Relaxed structures from a DFT study of these cases:
- HfCl4 adsorbed on a full inhibitor layer of butylphosphonic acid (bound by BuPO3H2 → PC4H10O3* + ½ H2; 5.2 per nm²) on bare cubic TaN(100), distorted
- the reaction [C4H9O3P]H* + HfCl4 → [C4H9O3P]HfCl3* + HCl at a full inhibitor layer of butylphosphonic acid (bound by BuPO3H2 → PC4H10O3* + ½ H2; 5.2 per nm²) on bare cubic TaN(100), distorted
- the reaction HfCl4 → HfCl3* + Cl* at a full inhibitor layer of butylphosphonic acid (bound by BuPO3H2 → PC4H10O3* + ½ H2; 5.2 per nm²) on bare cubic TaN(100), distorted
- HfCl4 adsorbed on a full inhibitor layer of butylphosphonic acid (bound by BuPO3H2 → PC4H10O3* + ½ H2; 5.2 per nm²), less one molecule per cell, on bare cubic TaN(100), distorted
- the reaction [C4H9O3P]H* + HfCl4 → [C4H9O3P]HfCl3* + HCl at a full inhibitor layer of butylphosphonic acid (bound by BuPO3H2 → PC4H10O3* + ½ H2; 5.2 per nm²), less one molecule per cell, on bare cubic TaN(100), distorted

They can include metastable forms and reference structures, such as a clean host or a free molecule. Learned potentials proposed many of the starting structures, and made any amorphous part.

A slab (C32Cl4H80HfN48O24P8Ta48), relaxed in r2SCAN+rVV10 with the first 32 atoms held:
245
Lattice="12.4087 0 0 0 12.4087 0 0 0 30" pbc="T T F"
N 0 0 6
N 3.102 0 6
N 6.204 0 6
N 9.306 0 6
Ta 1.551 1.551 6
Ta 4.653 1.551 6
Ta 7.755 1.551 6
Ta 10.858 1.551 6
N 0 3.102 6
N 3.102 3.102 6
N 6.204 3.102 6
N 9.306 3.102 6
Ta 1.551 4.653 6
Ta 4.653 4.653 6
Ta 7.755 4.653 6
Ta 10.858 4.653 6
N 0 6.204 6
N 3.102 6.204 6
N 6.204 6.204 6
N 9.306 6.204 6
Ta 1.551 7.755 6
Ta 4.653 7.755 6
Ta 7.755 7.755 6
Ta 10.858 7.755 6
N 0 9.306 6
N 3.102 9.306 6
N 6.204 9.306 6
N 9.306 9.306 6
Ta 1.551 10.858 6
Ta 4.653 10.858 6
Ta 7.755 10.858 6
Ta 10.858 10.858 6
N 4.638 1.357 8.106
N 11.015 1.434 8.063
N 7.587 1.65 8.065
N 1.556 1.75 8.085
Ta 3.323 3.102 8.14
N 1.602 4.478 8.074
N 7.769 4.454 8.079
N 10.788 4.718 8.092
N 4.618 4.874 8.063
Ta 9.116 6.203 8.114
N 4.688 7.571 8.075
N 10.857 7.574 8.098
N 1.503 7.934 8.079
N 7.747 7.941 8.11
Ta 3.29 9.283 8.145
Ta 9.481 9.316 8.128
N 1.572 10.636 8.068
N 7.8 10.801 8.093
N 4.594 11.027 8.082
N 10.843 11.057 8.088
Ta 2.877 12.406 8.137
Ta 9.234 0.142 8.185
Ta 9.37 2.947 8.152
Ta 5.999 3.118 8.186
Ta 0.149 6.167 8.199
Ta 2.905 6.226 8.154
Ta 6.043 9.34 8.176
Ta 0.2 12.392 8.185
Ta 12.335 3.13 8.35
Ta 6.343 6.195 8.281
Ta 12.26 9.315 8.287
Ta 6.251 12.38 8.376
N 3.051 0.006 10.308
Ta 4.718 1.47 10.325
Ta 7.771 1.497 10.291
Ta 1.494 1.608 10.276
Ta 10.852 1.624 10.287
N 3.13 3.084 10.31
N 9.239 3.176 10.326
Ta 1.452 4.599 10.276
Ta 10.903 4.605 10.287
Ta 4.726 4.661 10.281
Ta 7.643 4.744 10.271
N 3.081 6.144 10.339
N 9.285 6.221 10.318
Ta 7.65 7.69 10.291
Ta 1.523 7.766 10.281
Ta 4.636 7.753 10.274
Ta 10.897 7.808 10.272
N 9.293 9.292 10.341
N 3.099 9.357 10.316
Ta 1.468 10.805 10.286
Ta 10.964 10.795 10.284
Ta 4.724 10.927 10.31
Ta 7.695 10.893 10.3
N 12.374 0.052 10.395
N 6.246 3.048 10.399
N 12.391 6.212 10.415
N 6.181 9.307 10.382
N 9.369 12.348 10.388
N 6.11 6.251 10.519
N 0.031 9.241 10.541
N 6.259 0.015 10.627
N 12.374 3.086 10.601
O 4.376 7.741 12.342
O 4.551 1.25 12.424
O 8.048 1.597 12.407
O 10.605 1.71 12.415
O 1.603 1.805 12.433
O 1.623 4.405 12.41
O 4.898 4.545 12.375
O 7.469 4.697 12.416
O 10.854 4.896 12.358
O 10.814 7.477 12.414
O 1.801 7.822 12.366
O 7.568 8.002 12.391
O 7.668 10.578 12.405
O 1.34 10.85 12.396
O 11.178 10.942 12.397
O 4.563 11.077 12.394
H 9.965 8.606 13.099
P 9.331 1.392 13.218
P 1.424 3.114 13.22
P 6.167 4.438 13.207
H 2.573 5.502 13.215
H 8.52 5.634 13.215
P 10.624 6.151 13.187
P 3.093 7.595 13.152
P 7.896 9.264 13.179
P 0.072 11.04 13.215
H 9.942 11.717 13.218
P 4.778 12.362 13.201
H 0.643 0.685 13.339
H 6.668 2.336 13.343
H 11.708 2.699 13.274
H 6.874 11.832 13.277
O 9.384 9.201 13.656
O 9.187 6.083 13.81
O 2.986 6.175 13.821
O 6.229 12.343 13.828
O 9.408 12.341 13.779
O 0.175 0.035 13.925
O 6.261 3.033 13.908
O 0 3.062 13.881
H 3.493 3.538 14.215
H 6.472 6.523 14.152
H 0.31 8.935 14.154
H 0.212 6.653 14.339
H 4.121 9.313 14.319
H 2.754 0.299 14.358
H 9.561 3.424 14.351
H 2.39 9.375 14.536
C 12.29 9.862 14.547
C 2.537 3.181 14.61
C 6.102 5.582 14.573
C 11.685 6.162 14.626
C 3.248 8.703 14.556
H 11.215 9.696 14.612
H 6.134 10.028 14.576
C 3.723 12.294 14.648
C 9.295 2.413 14.684
C 7 9.384 14.738
H 11.925 5.113 14.811
H 5.046 5.735 14.799
H 3.545 11.233 14.827
H 2.699 2.152 14.923
H 8.264 2.463 15.039
H 6.624 8.39 14.99
H 11.16 1.534 15.367
H 7.862 4.756 15.545
H 1.68 4.975 15.494
H 8.327 10.883 15.563
H 10.806 7.834 15.703
H 4.617 1.541 15.752
C 10.229 1.917 15.791
C 2.063 4.004 15.811
C 6.882 5.157 15.818
H 1.297 10.884 15.849
C 4.28 0.515 15.929
C 11.065 6.785 15.881
H 4.238 7.339 15.903
C 3.403 8.044 15.926
C 7.889 9.926 15.866
C 0.413 10.244 15.931
H 8.731 9.239 16.002
H 10.124 6.274 16.104
H 2.517 7.443 16.156
H 5.176 12.372 16.225
H 9.751 1.071 16.296
H 1.23 3.479 16.292
H 11.087 3.812 16.284
H 6.344 4.34 16.31
H 7.777 7.032 16.347
H 11.457 11.866 16.286
H 3.913 4.92 16.38
H 0.733 9.333 16.448
H 2.407 1.123 16.821
C 10.564 3.002 16.803
C 3.189 4.224 16.816
C 7.081 6.311 16.791
H 0.541 7.15 16.849
H 4.529 9.662 16.768
H 10.879 10.307 16.828
C 11.77 10.944 16.783
H 6.132 6.842 16.929
H 3.728 3.285 16.974
C 3.649 9.065 17.03
C 3.252 0.462 17.056
C 11.99 6.676 17.085
H 2.811 9.764 17.07
H 6.402 10.863 17.114
H 2.833 11.861 17.093
H 9.641 3.436 17.204
C 7.178 10.094 17.201
H 12.215 5.62 17.27
H 6.666 9.163 17.468
H 12.336 2.006 17.553
Cl 7.263 1.83 17.811
C 11.425 2.473 17.94
H 8.539 5.298 18.037
H 2.134 5.691 18.013
C 2.692 4.762 18.149
C 7.604 5.854 18.143
H 8.679 11.402 18.061
H 11.18 8.365 18.177
C 12.265 11.24 18.191
H 0.681 11.956 18.178
C 11.398 7.306 18.337
C 8.154 10.474 18.307
C 3.816 0.808 18.427
H 4.219 1.822 18.449
H 4.652 7.704 18.399
C 3.836 8.432 18.401
H 8.908 9.694 18.444
H 10.89 1.711 18.513
H 11.717 3.264 18.634
H 2.025 4.044 18.635
H 6.876 5.197 18.63
H 10.463 6.814 18.615
H 4.624 0.121 18.695
H 2.932 7.906 18.716
H 0.215 10.329 18.68
H 3.517 4.966 18.832
H 7.789 6.692 18.818
H 11.473 11.66 18.814
H 3.048 0.741 19.201
H 12.079 7.23 19.187
H 4.064 9.185 19.158
H 7.646 10.62 19.261
Hf 7.255 2.35 20.068
Cl 9.162 3.533 20.609
Cl 5.39 3.586 20.651
Cl 7.228 0.388 21.28

A slab (C32Cl4H80HfN48O24P8Ta48), relaxed in r2SCAN+rVV10 with the first 32 atoms held:
245
Lattice="12.4087 0 0 0 12.4087 0 0 0 30" pbc="T T F"
N 0 0 6
N 3.102 0 6
N 6.204 0 6
N 9.306 0 6
Ta 1.551 1.551 6
Ta 4.653 1.551 6
Ta 7.755 1.551 6
Ta 10.858 1.551 6
N 0 3.102 6
N 3.102 3.102 6
N 6.204 3.102 6
N 9.306 3.102 6
Ta 1.551 4.653 6
Ta 4.653 4.653 6
Ta 7.755 4.653 6
Ta 10.858 4.653 6
N 0 6.204 6
N 3.102 6.204 6
N 6.204 6.204 6
N 9.306 6.204 6
Ta 1.551 7.755 6
Ta 4.653 7.755 6
Ta 7.755 7.755 6
Ta 10.858 7.755 6
N 0 9.306 6
N 3.102 9.306 6
N 6.204 9.306 6
N 9.306 9.306 6
Ta 1.551 10.858 6
Ta 4.653 10.858 6
Ta 7.755 10.858 6
Ta 10.858 10.858 6
Ta 6.412 -0.001 8.148
N 4.705 1.36 8.085
N 10.926 1.357 8.062
N 1.522 1.729 8.082
N 7.723 1.751 8.073
N 1.608 4.461 8.077
N 7.813 4.467 8.066
N 4.593 4.84 8.059
N 10.799 4.841 8.077
N 4.675 7.551 8.075
N 10.877 7.58 8.078
N 1.491 7.944 8.061
N 7.718 7.948 8.082
Ta 5.998 9.301 8.136
N 1.583 10.659 8.064
N 7.76 10.681 8.089
N 4.65 11.033 8.085
N 10.827 11.052 8.059
Ta 2.944 0.003 8.213
Ta 9.161 0.027 8.234
Ta 3.295 3.067 8.172
Ta 6.046 3.132 8.208
Ta 9.488 3.062 8.173
Ta 12.242 3.127 8.196
Ta 0.168 6.18 8.181
Ta 2.92 6.238 8.192
Ta 6.364 6.182 8.202
Ta 9.113 6.237 8.17
Ta 3.255 9.279 8.212
Ta 9.462 9.309 8.237
Ta 12.222 9.331 8.179
Ta 0.189 12.378 8.18
Ta 4.665 1.548 10.267
Ta 7.851 1.495 10.278
Ta 1.617 1.553 10.261
Ta 10.801 1.601 10.273
N 9.266 3.199 10.344
Ta 4.73 4.62 10.27
Ta 1.465 4.657 10.252
Ta 7.639 4.682 10.272
Ta 10.93 4.659 10.254
Ta 1.582 7.741 10.284
Ta 7.703 7.747 10.271
Ta 4.592 7.786 10.287
Ta 10.826 7.753 10.265
N 6.18 9.352 10.311
Ta 4.566 10.838 10.27
Ta 10.891 10.831 10.262
Ta 1.569 10.888 10.278
Ta 7.855 10.868 10.274
N 6.232 12.364 10.333
N 3.111 0.025 10.44
N 12.4 0.054 10.368
N 6.263 2.997 10.417
N 0.005 3.051 10.419
N 3.117 3.129 10.366
N 3.121 6.126 10.376
N 9.271 6.184 10.367
N 0.002 6.258 10.397
N 6.132 6.283 10.411
N 0.031 9.272 10.37
N 3.042 9.321 10.43
N 9.309 9.27 10.468
N 9.403 12.374 10.47
O 4.886 4.597 12.347
O 10.901 4.899 12.328
O 4.728 1.248 12.409
O 8.055 1.529 12.353
O 10.6 1.731 12.407
O 1.609 1.821 12.415
O 1.571 4.413 12.393
O 7.443 4.692 12.42
O 10.812 7.482 12.408
O 1.79 7.756 12.373
O 4.373 7.755 12.379
O 7.587 8.012 12.36
O 7.705 10.592 12.395
O 1.343 10.823 12.38
O 11.178 10.913 12.365
O 4.602 11.062 12.358
H 0.653 0.71 13.249
P 9.314 1.39 13.197
H 5.741 2.307 13.236
H 11.663 2.656 13.24
P 1.379 3.125 13.203
P 6.136 4.428 13.2
H 2.588 5.452 13.192
H 8.534 5.622 13.199
P 10.647 6.143 13.165
P 3.082 7.544 13.165
H 9.966 8.626 13.156
P 7.899 9.269 13.165
P 0.069 11.058 13.181
H 9.931 11.716 13.221
P 4.842 12.324 13.177
H 6.922 11.785 13.285
O 9.363 9.195 13.717
O 0.17 0.074 13.839
O 6.111 3 13.844
O 12.363 3.044 13.842
O 3.013 6.11 13.804
O 9.213 6.054 13.792
O 9.438 12.353 13.799
O 6.255 12.256 13.852
H 2.796 0.394 14.237
H 0.186 8.978 14.195
H 3.548 9.539 14.233
H 9.439 3.447 14.295
H 3.446 3.49 14.259
H 6.4 6.482 14.268
H 0.259 6.604 14.266
H 5.89 9.575 14.308
C 9.215 2.431 14.64
C 2.461 3.182 14.623
C 6.088 5.496 14.624
C 11.72 6.16 14.59
C 3.114 8.606 14.599
C 6.898 9.315 14.644
C 12.261 9.953 14.566
C 3.72 12.326 14.572
H 11.178 9.874 14.678
H 3.457 11.28 14.738
H 11.922 5.11 14.811
H 5.029 5.575 14.882
H 2.077 8.816 14.855
H 2.559 2.151 14.958
H 8.171 2.432 14.963
H 6.863 8.279 14.99
H 11.117 1.68 15.362
H 7.81 11.148 15.408
H 1.75 5.05 15.476
H 7.973 5.024 15.576
H 4.874 7.81 15.576
H 10.907 7.902 15.594
H 4.577 1.54 15.751
C 10.153 1.995 15.768
C 1.996 4.04 15.804
C 6.909 5.027 15.827
C 11.146 6.86 15.821
C 3.851 8.084 15.833
C 7.377 10.222 15.793
H 1.426 10.847 15.775
C 4.263 0.498 15.879
C 0.467 10.343 15.914
H 6.638 3.998 16.077
H 10.196 6.39 16.094
H 1.081 3.607 16.221
H 3.368 7.166 16.184
H 9.308 9.375 16.226
H 5.169 12.361 16.153
H 9.727 1.115 16.259
H 10.856 3.951 16.288
H 11.798 12.174 16.253
H 6.494 10.522 16.367
H 3.964 4.587 16.451
H 0.678 9.427 16.477
H 4.292 10.054 16.564
H 6.815 6.962 16.748
H 0.662 7.223 16.709
C 8.367 9.564 16.749
C 11.942 11.212 16.75
H 2.378 1.026 16.804
C 10.39 3.096 16.791
H 10.959 10.732 16.77
C 3.073 4.116 16.88
C 3.236 0.369 17
C 6.681 5.917 17.042
C 12.102 6.796 17.003
C 3.869 9.12 16.954
H 2.835 11.762 16.987
H 7.994 8.582 17.059
H 3.375 3.104 17.162
H 9.431 3.455 17.18
H 12.303 5.748 17.248
H 2.839 9.354 17.244
H 5.639 5.831 17.371
H 12.227 2.244 17.57
Cl 7.238 1.561 17.733
H 8.971 11.415 17.707
C 11.269 2.624 17.94
H 8.661 5.76 17.906
H 2.344 5.904 17.876
H 5.715 8.548 17.942
H 11.346 8.567 17.995
C 8.602 10.424 17.984
C 2.629 4.878 18.121
C 7.619 5.598 18.194
C 11.56 7.521 18.226
C 4.658 8.686 18.181
C 0.021 11.419 18.177
H 0.937 12.011 18.209
C 3.806 0.643 18.383
H 4.219 1.652 18.45
H 10.787 1.81 18.486
H 7.527 4.549 18.489
H 7.671 10.564 18.54
H 1.762 4.399 18.585
H 10.627 7.065 18.567
H 4.282 7.74 18.579
H 4.605 12.34 18.61
H 11.474 3.424 18.654
H 9.331 9.971 18.66
H 0.227 10.463 18.666
H 11.682 11.941 18.777
H 3.425 4.919 18.866
H 4.593 9.433 18.975
H 7.409 6.209 19.074
H 12.267 7.497 19.058
H 3.045 0.548 19.161
Hf 7.005 1.86 20.015
Cl 5.364 3.411 20.513
Cl 9.003 2.642 20.858
Cl 6.526 12.246 21.021

A slab (C32H80N48O24P8Ta48), relaxed in r2SCAN+rVV10 with the first 32 atoms held:
240
Lattice="12.4087 0 0 0 12.4087 0 0 0 27.5" pbc="T T F"
N 0 0 6
N 3.102 0 6
N 6.204 0 6
N 9.306 0 6
Ta 1.551 1.551 6
Ta 4.653 1.551 6
Ta 7.755 1.551 6
Ta 10.858 1.551 6
N 0 3.102 6
N 3.102 3.102 6
N 6.204 3.102 6
N 9.306 3.102 6
Ta 1.551 4.653 6
Ta 4.653 4.653 6
Ta 7.755 4.653 6
Ta 10.858 4.653 6
N 0 6.204 6
N 3.102 6.204 6
N 6.204 6.204 6
N 9.306 6.204 6
Ta 1.551 7.755 6
Ta 4.653 7.755 6
Ta 7.755 7.755 6
Ta 10.858 7.755 6
N 0 9.306 6
N 3.102 9.306 6
N 6.204 9.306 6
N 9.306 9.306 6
Ta 1.551 10.858 6
Ta 4.653 10.858 6
Ta 7.755 10.858 6
Ta 10.858 10.858 6
N 7.692 1.739 8.048
N 10.885 1.346 8.066
N 4.684 1.361 8.08
N 1.502 1.732 8.09
N 1.557 4.472 8.082
N 7.779 4.453 8.069
N 4.624 4.848 8.059
N 10.857 4.825 8.088
Ta 0.202 6.201 8.135
N 4.709 7.562 8.063
N 10.89 7.558 8.077
N 1.53 7.949 8.074
N 7.746 7.928 8.08
N 1.605 10.672 8.073
N 7.811 10.661 8.078
N 4.602 11.041 8.089
N 10.803 11.045 8.06
Ta 2.912 0.027 8.173
Ta 9.122 0.028 8.182
Ta 3.266 3.088 8.183
Ta 6.012 3.124 8.167
Ta 9.456 3.076 8.217
Ta 12.21 3.093 8.165
Ta 2.954 6.225 8.245
Ta 6.394 6.18 8.175
Ta 9.15 6.194 8.247
Ta 3.283 9.271 8.177
Ta 6.038 9.323 8.186
Ta 9.504 9.275 8.171
Ta 12.248 9.326 8.183
Ta 0.154 12.375 8.239
Ta 6.371 12.376 8.199
Ta 7.791 1.503 10.24
Ta 1.54 1.537 10.281
Ta 4.586 1.529 10.259
Ta 10.767 1.599 10.253
Ta 4.646 4.622 10.262
Ta 1.635 4.675 10.264
Ta 7.748 4.666 10.286
Ta 10.753 4.651 10.27
N 0.023 6.154 10.321
Ta 1.621 7.711 10.286
Ta 7.763 7.735 10.266
Ta 10.896 7.748 10.261
Ta 4.612 7.774 10.29
Ta 4.734 10.839 10.277
Ta 7.688 10.835 10.252
Ta 10.975 10.823 10.256
Ta 1.468 10.9 10.303
N 6.203 0.034 10.419
N 6.211 3.044 10.351
N 3.099 3.078 10.393
N 9.223 3.118 10.445
N 12.382 3.144 10.357
N 6.17 6.227 10.363
N 0.072 9.216 10.384
N 6.206 9.248 10.409
N 9.335 9.31 10.366
N 3.071 9.382 10.352
N 9.34 12.31 10.365
N 3.087 12.368 10.372
N 12.338 0.102 10.461
N 3.171 6.178 10.469
N 9.295 6.24 10.484
O 4.851 4.647 12.339
O 4.585 1.266 12.415
O 7.958 1.449 12.362
O 10.513 1.565 12.388
O 1.608 1.858 12.355
O 1.677 4.436 12.415
O 7.42 4.63 12.361
O 10.896 4.92 12.406
O 11.017 7.493 12.355
O 1.817 7.789 12.379
O 4.4 7.81 12.376
O 7.733 7.991 12.422
O 7.782 10.578 12.38
O 11.158 10.732 12.379
O 1.294 10.893 12.428
O 4.647 11.076 12.372
H 11.784 0.804 13.128
H 11.698 3.776 13.112
H 10.15 9.739 13.087
H 6.897 0.537 13.186
P 9.236 1.372 13.206
H 5.511 2.388 13.225
P 1.361 3.123 13.161
P 6.126 4.449 13.152
H 2.683 5.485 13.245
P 10.711 6.253 13.176
H 8.604 6.76 13.164
P 3.111 7.599 13.17
P 8.014 9.294 13.187
P 0.001 11.12 13.198
P 4.828 12.352 13.179
H 8.82 11.692 13.33
O 12.291 0.183 13.712
O 12.288 3.183 13.666
O 9.485 9.327 13.712
O 6.268 0.058 13.791
O 6.022 3.018 13.803
O 3.064 6.18 13.847
O 9.255 6.299 13.755
O 9.23 12.374 13.915
H 9.384 3.514 14.156
H 2.785 0.065 14.291
H 5.883 6.509 14.262
H 2.561 9.56 14.334
H 0.294 6.566 14.401
H 3.336 3.137 14.467
C 9.147 2.524 14.561
C 6.252 5.528 14.579
C 3.202 8.71 14.579
H 6.164 8.777 14.575
H 4.223 9.096 14.573
H 0.446 9.255 14.62
C 3.796 12.235 14.636
C 2.276 2.985 14.693
H 7.328 5.632 14.744
C 11.715 6.168 14.659
C 7.082 9.35 14.724
C 12.341 10.212 14.746
H 8.089 2.545 14.843
H 6.797 10.4 14.839
H 11.861 5.104 14.858
H 11.281 9.981 14.878
H 3.785 11.179 14.913
H 2.153 1.932 14.955
H 4.592 1.652 15.508
H 11.064 2.099 15.472
H 2.026 4.902 15.676
C 4.237 0.672 15.838
C 10.014 2.167 15.768
H 4.499 5.087 15.768
H 11.103 7.915 15.804
C 1.806 3.847 15.867
C 5.588 5.043 15.865
C 11.123 6.827 15.909
H 7.974 7.783 15.926
C 2.875 8.105 15.942
H 8.872 9.281 15.925
H 1.484 11.173 15.929
H 0.719 3.763 15.952
H 5.846 3.992 16.03
H 10.079 6.518 16.016
H 1.809 7.861 15.994
C 7.86 8.871 15.957
C 0.404 10.993 15.974
H 12.342 11.979 15.965
H 9.723 1.18 16.141
H 3.403 7.153 16.057
H 6.178 12.193 16.099
H 3.359 0.86 16.463
H 10.15 4.184 16.494
C 5.308 0.03 16.71
C 9.861 3.199 16.879
H 5.714 6.897 16.952
H 4.315 9.296 16.974
H 2.708 9.966 17.019
H 3.523 3.403 17.096
C 6.052 5.86 17.065
H 7.148 5.898 17.056
H 0.515 6.766 17.1
C 3.261 9.026 17.091
H 4.926 11.496 17.117
H 8.803 3.282 17.157
C 2.433 3.415 17.19
H 11.954 5.325 17.182
C 11.889 6.416 17.161
H 6.184 8.936 17.318
H 0.485 9.288 17.297
C 7.215 9.297 17.269
H 11.363 10.136 17.292
C 0.04 10.289 17.274
H 7.156 10.39 17.295
H 6.164 1.875 17.448
H 2.137 2.38 17.401
C 5.731 0.953 17.845
H 11.746 2.722 17.834
C 10.694 2.849 18.104
H 2.257 5.348 18.164
C 2.026 4.298 18.362
H 4.49 5.264 18.448
C 5.579 5.301 18.398
H 6.479 0.484 18.488
H 4.879 1.233 18.471
H 10.356 1.91 18.549
H 5.947 4.282 18.544
C 11.251 6.9 18.453
H 8.026 7.702 18.492
H 11.185 7.989 18.484
C 3.046 8.398 18.46
C 7.983 8.793 18.481
H 9.013 9.16 18.471
C 0.465 11.08 18.503
H 1.548 11.237 18.516
H 12.4 12.065 18.511
H 0.954 4.234 18.556
H 10.236 6.507 18.555
H 3.643 7.49 18.57
H 1.998 8.124 18.613
H 10.636 3.624 18.872
H 5.931 5.908 19.234
H 2.546 4.007 19.277
H 11.825 6.574 19.324
H 3.329 9.082 19.263
H 7.521 9.12 19.415
H 0.193 10.568 19.428

A slab (C32Cl3H79HfN48O24P8Ta48), relaxed in r2SCAN+rVV10 with the first 32 atoms held:
243
Lattice="12.4087 0 0 0 12.4087 0 0 0 30" pbc="T T F"
N 0 0 6
N 3.102 0 6
N 6.204 0 6
N 9.306 0 6
Ta 1.551 1.551 6
Ta 4.653 1.551 6
Ta 7.755 1.551 6
Ta 10.858 1.551 6
N 0 3.102 6
N 3.102 3.102 6
N 6.204 3.102 6
N 9.306 3.102 6
Ta 1.551 4.653 6
Ta 4.653 4.653 6
Ta 7.755 4.653 6
Ta 10.858 4.653 6
N 0 6.204 6
N 3.102 6.204 6
N 6.204 6.204 6
N 9.306 6.204 6
Ta 1.551 7.755 6
Ta 4.653 7.755 6
Ta 7.755 7.755 6
Ta 10.858 7.755 6
N 0 9.306 6
N 3.102 9.306 6
N 6.204 9.306 6
N 9.306 9.306 6
Ta 1.551 10.858 6
Ta 4.653 10.858 6
Ta 7.755 10.858 6
Ta 10.858 10.858 6
Ta 2.884 0.003 8.136
Ta 9.179 0.091 8.144
N 4.653 1.366 8.086
N 10.957 1.399 8.065
N 1.544 1.737 8.086
N 7.645 1.718 8.063
Ta 3.312 3.102 8.131
N 1.582 4.474 8.075
N 7.775 4.466 8.086
N 10.826 4.767 8.091
N 4.621 4.87 8.052
Ta 9.127 6.2 8.136
N 4.69 7.566 8.071
N 10.869 7.573 8.099
N 1.518 7.948 8.083
N 7.747 7.933 8.098
Ta 9.491 9.295 8.115
N 1.586 10.648 8.077
N 7.798 10.739 8.089
N 4.611 11.036 8.081
N 10.826 11.041 8.085
Ta 9.424 3.027 8.19
Ta 6.023 3.131 8.204
Ta 0.167 6.187 8.195
Ta 2.91 6.23 8.156
Ta 3.289 9.281 8.161
Ta 6.04 9.325 8.204
Ta 0.172 12.381 8.216
Ta 12.302 3.111 8.331
Ta 6.359 6.194 8.259
Ta 12.27 9.318 8.282
Ta 6.307 12.399 8.308
N 3.07 0.013 10.311
Ta 4.695 1.503 10.272
Ta 7.776 1.475 10.271
Ta 1.475 1.592 10.29
Ta 10.832 1.611 10.278
N 3.124 3.075 10.298
Ta 1.471 4.589 10.268
Ta 10.879 4.628 10.286
Ta 4.701 4.665 10.255
Ta 7.61 4.706 10.308
N 3.092 6.153 10.337
N 9.296 6.221 10.338
Ta 7.692 7.711 10.277
Ta 1.555 7.76 10.295
Ta 4.661 7.779 10.279
Ta 10.947 7.81 10.275
N 9.322 9.287 10.306
N 3.101 9.374 10.339
Ta 10.983 10.775 10.296
Ta 1.491 10.867 10.308
Ta 4.741 10.893 10.289
Ta 7.719 10.899 10.272
N 9.373 12.33 10.323
N 12.344 0.047 10.44
N 6.235 3.035 10.421
N 9.233 3.165 10.401
N 0.013 6.198 10.406
N 6.216 9.306 10.423
N 6.118 6.265 10.48
N 0.097 9.261 10.522
N 6.234 0.018 10.56
N 12.354 3.097 10.588
O 4.77 4.621 12.324
O 7.829 10.616 12.313
O 4.553 1.269 12.429
O 8.057 1.353 12.408
O 10.584 1.537 12.42
O 1.602 1.788 12.385
O 1.668 4.359 12.404
O 7.323 4.706 12.391
O 10.906 4.974 12.422
O 10.937 7.558 12.356
O 1.83 7.803 12.399
O 4.394 7.752 12.356
O 7.765 8.032 12.439
O 1.331 10.98 12.433
O 4.613 11.093 12.374
O 11.185 10.725 12.454
H 11.715 3.769 13.135
H 2.62 5.37 13.117
H 6.97 0.449 13.162
P 9.309 1.591 13.25
H 5.438 2.361 13.181
P 1.356 3.061 13.179
P 6.029 4.447 13.162
P 10.693 6.307 13.182
H 8.6 6.855 13.216
P 3.121 7.495 13.163
P 7.976 9.374 13.18
P 4.836 12.36 13.19
H 11.844 0.726 13.311
H 10.084 9.803 13.262
P 0.054 11.058 13.253
H 9.042 3.926 13.536
O 12.281 3.158 13.687
O 3.03 6.043 13.732
O 6.283 0.067 13.774
O 5.968 2.991 13.751
O 9.238 6.319 13.767
O 12.266 0.073 13.922
O 9.391 9.397 13.854
H 5.851 9.516 14.085
C 9.011 3.07 14.206
H 0.278 6.783 14.317
H 2.837 0.038 14.443
O 9.407 0.476 14.368
H 7.953 2.917 14.44
H 5.607 6.418 14.376
H 0.582 9.064 14.391
H 3.318 3.14 14.51
C 6.845 9.592 14.534
C 6.079 5.467 14.638
C 11.757 6.296 14.628
H 2.752 9.349 14.597
C 2.263 2.933 14.714
C 3.302 8.413 14.699
C 0.13 10.009 14.706
H 6.977 10.655 14.75
C 3.869 12.175 14.682
H 12.025 5.255 14.819
H 7.14 5.68 14.801
H 4.359 8.681 14.755
H 3.868 11.093 14.846
H 11.495 9.788 14.942
H 2.191 1.869 14.957
H 10.696 3.846 15.344
C 9.746 3.338 15.509
H 4.381 1.541 15.836
H 1.922 4.807 15.757
H 4.385 4.776 15.786
H 6.388 7.891 15.798
H 11.185 8.007 15.833
C 6.992 8.799 15.832
H 1.879 10.717 15.787
C 4.421 0.451 15.932
H 0.629 3.626 15.925
C 1.716 3.741 15.894
C 5.472 4.83 15.892
H 3.353 6.643 15.92
C 11.154 6.919 15.893
C 0.804 10.617 15.946
H 5.478 0.2 16.029
H 10.088 2.415 16.002
H 5.816 3.795 15.969
H 10.095 6.664 15.955
H 1.834 7.485 15.975
C 2.914 7.64 15.961
H 8.027 8.472 15.972
H 0.441 11.636 16.087
H 8.809 5.135 16.167
Hf 9.752 0.247 16.272
H 7.868 3.694 16.47
C 8.881 4.1 16.511
H 5.524 9.967 16.89
Cl 9.696 10.431 16.865
C 6.568 9.667 17.018
H 7.132 10.6 16.986
H 2.627 0.245 17.116
H 6.9 5.854 17.131
H 0.497 6.699 17.139
H 0.978 8.824 17.122
C 2.284 3.245 17.216
H 3.372 3.346 17.207
H 11.834 5.338 17.154
C 5.843 5.573 17.172
C 11.847 6.431 17.157
H 5.291 6.514 17.221
C 3.396 8.331 17.226
H 4.483 8.378 17.176
H 3.057 9.368 17.238
C 0.532 9.811 17.213
H 3.733 11.312 17.227
C 3.69 12.406 17.187
Cl 7.808 0.971 17.305
H 2.081 2.174 17.295
H 11.871 9.637 17.279
Cl 11.587 1.104 17.466
C 9.369 4.043 17.952
H 10.413 4.337 18.048
H 4.322 1.651 18.447
H 9.275 3.035 18.356
H 6.146 3.82 18.41
C 1.696 3.945 18.432
C 5.591 4.763 18.436
H 1.836 5.026 18.379
H 10.134 6.737 18.447
C 11.204 6.954 18.433
C 6.776 9.01 18.374
C 4.283 0.56 18.47
H 0.623 3.753 18.507
H 3.388 6.616 18.547
C 3.001 7.637 18.519
H 11.319 8.035 18.523
H 6.187 8.097 18.486
H 7.827 8.739 18.51
C 0.984 10.472 18.509
H 5.304 0.198 18.615
H 4.533 4.519 18.555
H 8.776 4.707 18.585
H 1.917 7.584 18.644
H 2.064 10.62 18.55
H 0.513 11.448 18.636
H 6.499 9.685 19.187
H 3.695 0.265 19.342
H 5.903 5.311 19.327
H 11.648 6.495 19.319
H 2.16 3.591 19.355
H 3.405 8.166 19.385
H 0.707 9.856 19.367
